Calculated properties

Zn3CdAs4O14 (P1) by r2SCAN (remark: doubtful: the cell and its end members may not have kept one structure) -> energy of mixing from Zn2As2O7 and Cd2As2O7 in the C2/c structure 2.939 meV/atom